compound & symmetry & system & method & remark & result \\
\hline
La3B2N4 & Immm & r2SCAN structure, axes a < b < c & DFT (r2SCAN) & - & ballistic-limit conductance per cross-sectional area, current crossing the (111) plane 0.190 ×10¹⁵ S/m² \\
surface reaction Mo(CH3)F4* + H* ⟶ MoF4* + CH4* on the Mo(110) slab & - & - & RPBE//rev-vdW-DF2 & only an estimate, as no saddle converged & activation energy relative to the separately adsorbed reactants 1.33 eV \\
La4As3 & I-43d, No. 220 & at the r2SCAN equilibrium geometry & DFT (PBEsol) & without dispersion, so weakly bound layers or chains may lie too far apart & ρ₀λ figure of merit in the constant-mean-free-path approximation 23.2 ×10⁻¹⁶ Ω m² \\
Ta4N3 & I4/mmm, No. 139 & Va_Ta migration, alloy with ordered site occupancy, migration of one of its own elements & RPBE on r2SCAN geometries & not checked against measurements; activation energies built on it missed their lab check & barrier to migration parallel to the (001) plane 3.46 eV; upper bound on the barrier to 3D long-range migration, Em 4.62 eV \\
wurtzite indium mononitride & - & Ru interstitial (Ru_i) & DD-RSH-CAM + a hydrogenic model with r2SCAN's band mass & an unsure finite-size correction; a lower state may be missing; less sure for a partly filled d or f shell; this method missed its lab check & trap level Et − Ev (2+/+) 0.66 eV; trap depth Ec − Et (2+/+) 0.02 eV; trap level Et − Ev (+/0) 0.68 eV; trap depth Ec − Et (+/0) 0.00 eV \\
clean (110) surface of NiAl & - & N atom (bonded to 2 Ni and 3 Al of the surface) of adsorbed atomic N, surface coverage 1.08 nm⁻² & RPBE ΔSCF on r2SCAN+rVV10 geometries & its lab check passed, but had no case like this; a bond of the surface opens & N 1s binding energy (referenced to the Fermi level, calibrated to one measured line) 396.74 eV \\
polar orthorhombic (Pca21) ZrO2 with Mg on 3.12% of the cation sites and W on 3.12% of the cation sites & - & cell and ions relaxed to zero stress, single Zr30MgWO64 SQS cell & DFT (r2SCAN) & not checked against measurements & polycrystalline bulk modulus in the Hill approximation 186 GPa; shear modulus (Voigt–Reuss–Hill average) 100 GPa \\
polar orthorhombic (Pca21) Hf0.5Zr0.5O2 with Y on 6.25% of the cation sites, Ce on 3.12% of the cation sites and compensating vacancies on 1.56% of the O sites & - & stress-free, one quasi-random Zr15Hf14Y2CeO63 cell, lowest unconstrained path found for polarization reversal in 32 formula units & HSE06 on r2SCAN+rVV10 geometries & - & calculated band gap (at the transition state) 3.67 eV \\
the gas-phase dissociative electron attachment e⁻ + BF2(OH2) → BF(OH2)⁻ (as loosely held pieces) + F & - & - & CCSD(T)//ωB97X-D3(BJ) & not checked against measurements & thermochemical threshold at 0 K 2.63 eV \\
beta-trisilicon tetranitride & P6_3/m, No. 176 & Ge substituting for N (GeN), charge +2, spin 1/2, on the N site with 3 Si at a mean 1.73 Å, about C1 symmetry, nucleus: N with 3 Si at 1.68 to 1.75 Å, 3.24 Å from the atom with the most spin & hybrid DFT (HSE06) & this charge is never the stable one & ¹⁴N Fermi contact hyperfine constant 6.11 MHz; ¹⁴N anisotropic hyperfine constant b (A∥ = a + 2b) 2.47 MHz; ¹⁴N nuclear quadrupole coupling constant -2.00 MHz; quadrupole asymmetry parameter 0.23; Voronoi spin population of the atom 0.043 electrons; s-orbital spin population in the atom's PAW sphere 0.003 electrons \\
one added water molecule (whole or as two hydroxyls) in amorphous In-Ga-Zn oxide (In:Ga:Zn = 4:2:3) & - & at a site beside a void where it rests at charge 0 as two hydroxyls, with O bonded to Zn at 1.93 Å, Ga at 1.96 Å, and O bonded to Ga at 1.92 Å, Zn at 1.97 Å, In at 2.44 Å, Fermi level at the conduction band minimum, against water vapour & HSE06 (relaxed in HSE06) & a learned potential made the glass; not checked against measurements, and a related check on crystals missed; without dispersion; one site in one model & formation energy of the defect in the 0 charge state -0.98 eV \\
indium gallium zinc oxide (InGaZnO4) & P2/m, No. 10 & complex of Si substituting for Ga and a vacant In site (SiGa–VIn), Ga and Zn ordered in rows, charge -1, spin 1/2, on the In site with 6 O at a mean 2.19 Å, about C1 symmetry, nucleus: In with 6 O at 2.13 to 2.23 Å, 5.1 Å from the atom with the most spin & hybrid DFT (HSE06) & - & Voronoi spin population of the atom 0.000 electrons \\